We ran r2SCAN meta-GGA on Cr2F5 (C2/c) and found that its crystal density is 3.69 g/cc, its decomposition energy (negative if stable) is 27 meV atom⁻¹ and its cohesive energy per atom is 4.54 eV per atom.